Computed values

[RPBE] single Sb adatom on the Rh(111) surface (remark: the same calculation in r2SCAN+rVV10 missed its lab check on barriers): hopping diffusion barrier in the easiest direction = 0.210 eV
[r2SCAN+rVV10] single Ta adatom on the Ir(100) surface (remark: this method missed its lab check on barriers): hopping diffusion barrier in the easiest direction = 1.592 eV, barrier for exchange with a surface atom = 1.286 eV
[GGA-PBEsol] single W adatom on Mn-substituted Mo(110) (Mn in 1/4 of the top layer) (remark: not checked against measurements; the added element's arrangement is assumed): hopping diffusion barrier in the easiest direction = 1.316 eV, barrier for exchange with a surface atom = 1.356 eV
[GGA-PBEsol] single N atom adsorbed on monolayer MoTe2 (remark: the same calculation in r2SCAN+rVV10 missed its lab check on barriers; the adatom is metastable, as it's lower once it enters or rearranges the surface; it may sink or react before it hops; the saddle lies beneath the surface): hopping diffusion barrier in the easiest direction = 1.372 eV
[HSE06//r2SCAN+rVV10] Co_1 on clean InP(110) (remark: the same calculation in r2SCAN+rVV10 missed its lab check on barriers; the adatom is metastable, as it's lower once it enters or rearranges the surface; it may sink or react before it hops; it lies within the top layers, so is no ordinary adatom; assumes that the spin changes freely along the path): hopping diffusion barrier in the easiest direction = 0.185 eV, hopping diffusion barrier in the second easiest direction = 0.641 eV
[HSE06//r2SCAN+rVV10] single Ga atom adsorbed on the pristine β-Si3N4(0001) surface (remark: the same calculation in r2SCAN+rVV10 missed its lab check on barriers; the adatom is metastable, as it's lower once it enters or rearranges the surface; the surface is metastable, as it has a lower form): hopping diffusion barrier in the easiest direction = 0.814 eV
[GGA-PBEsol] single Co adatom on the Pt(100) surface (remark: the same calculation in r2SCAN+rVV10 missed its lab check on barriers): hopping diffusion barrier in the easiest direction = 1.169 eV, barrier for exchange with a surface atom = 0.622 eV
[RPBE] a single Os adatom on Ni(111) (remark: the same calculation in r2SCAN+rVV10 missed its lab check on barriers): hopping diffusion barrier in the easiest direction = 0.073 eV